Computed values

Mo3Co2NiSi3 (space group P3m1) was studied in DFT-r2SCAN, where its bulk modulus equals 204 GPa.

Mo4Cu3 (space group Fmmm) was studied in BEEF-vdW (remark: doubtful: it includes the strain energy of another functional's geometry), where its energy of formation equals 0.25 eV per atom.